Simulation summary

Calculations on a surface Si atom (bonded to 3 O, and to C of the adsorbate; 1.4 Å below the adsorbate-free surface's top heavy atom) beside reacted CF2 (inserted into a surface Si-O bond) on non-crystalline SiO₂ carrying 4.1 OH per nm² of surface (surface concentration Γ = 0.69 nm⁻²) with r²SCAN+rVV10 (remark: one small patch, and a learned potential made the glass; the surface is metastable, as it has a lower form; other products may be lower) yield a distance from Si to its nearest bonded O neighbour of 1.60 Å, a maximum bond distance r_max(Si–O) of 1.65 Å and a Si(surface)-C(adsorbate) bond distance of 1.94 Å.